First-principles data

When a neutral Mg-on-Cu antisite in MgCu2SnSe4 (I-42m) (32-atom cell, from the pure elements) is calculated with HSE06 hybrid DFT (remark: doubtful: it includes the strain energy of another functional's geometry), the defect formation energy is -0.7 eV.
We ran PET-OMat-S (machine-learned potential) on the point defect P_{i}⁰ in CaPt3P (No. 107) (25-atom cell, from the pure elements) (remark: doubtful: the cell, or its vacuum, may be too small for this result) and found that its defect formation energy is 2.3 eV.
When the point defect Pd_{Ag}⁰ (13-fold site) in Pd2Ag7 (No. 189) (27-atom cell, Ag-rich) is calculated with HSE06 hybrid DFT (remark: doubtful: it includes the strain energy of another functional's geometry), the defect formation energy is 0.0 eV.
We ran GGA-PBEsol on the point defect V_{Pt}⁰ in ZrMnPt2 (No. 123) (32-atom cell, from the pure elements) and found that its defect formation energy is 3.0 eV.
We ran vdW-DF2 on the point defect Ga_{Zn}⁰ (4-fold site) in YZn2Ga2 (No. 129) (30-atom cell, from the pure elements) (remark: doubtful: it includes the strain energy of another functional's geometry) and found that its defect formation energy is 0.5 eV.
We ran r2SCAN meta-GGA on the point defect Mg_{Ti}⁰ in MgTi3C (No. 221) (40-atom cell, from the pure elements) and found that its defect formation energy is 1.3 eV.
When the point defect Vac_{V}⁰ in V3Mn (No. 223) (32-atom cell, V-rich) is calculated with HSE06 hybrid DFT (remark: doubtful: it includes the strain energy of another functional's geometry), the defect formation energy is 2.8 eV.
When the point defect Ge_{Ti}⁰ (site 3 of 3) in Ti3GeO8 (No. 3) (24-atom cell, from the pure elements) is calculated with SCAN (remark: doubtful: it includes the strain energy of another functional's geometry), the defect formation energy is 4.9 eV.
We ran HSE06 hybrid DFT on the point defect P_{Ga}⁰ (next to 4 Sb) in In2Ga2PSb3 (No. 38) (32-atom cell, from the pure elements) (remark: doubtful: it includes the strain energy of another functional's geometry) and found that its defect formation energy is 2.1 eV.
We ran GGA-PBEsol on the point defect Ga_{P}⁰ (site 2 of 5) in Ga5AlP5Sb (No. 25) (24-atom cell, from the pure elements) and found that its defect formation energy is 2.3 eV.
When a neutral Pt-on-Se antisite (site 3 of 4) in Pt5S5Se4Te (P3m1) (45-atom cell, from the pure elements) is calculated with TM (remark: doubtful: it includes the strain energy of another functional's geometry), the defect formation energy is 1.1 eV.
We ran rev-vdW-DF2 on the point defect Na_{Au}⁰ in NaAu3TiTe4 (No. 215) (36-atom cell, from the pure elements) (remark: doubtful: it includes the strain energy of another functional's geometry) and found that its defect formation energy is -1.0 eV.
We ran GGA-PBEsol on a neutral O interstitial in La2YRh4Sb3 (P-4m2) (30-atom cell, from the pure elements) and found that its defect formation energy is -3.8 eV.
We ran SCAN+rVV10 on a neutral Te vacancy (next to 1 Mg and 3 Zn) in MgZn4S3Te2 (Cm) (30-atom cell, from the pure elements) (remark: doubtful: it includes the strain energy of another functional's geometry) and found that its defect formation energy is 2.9 eV.
We ran r2SCAN meta-GGA on a neutral Cu-on-Sc antisite in ScCoCuIn (F-43m) (32-atom cell, from the pure elements) (remark: doubtful) and found that its defect formation energy is 2.2 eV.
When the point defect V_{Cu}⁰ (site 1 of 2) in PtNiCu2 (No. 119) (32-atom cell, from the pure elements) is calculated with MACE-MPA-0 (machine-learned potential), the defect formation energy is 1.3 eV.